First-principles data

With DFT-PBEsol, we obtain for InNi3N (space group Pm-3m) an E_form of -0.17 eV per atom.

With r2SCAN+rVV10, we obtain for Rb2Ag2HfSe4 (space group C222) an E_form of -1.11 eV per atom.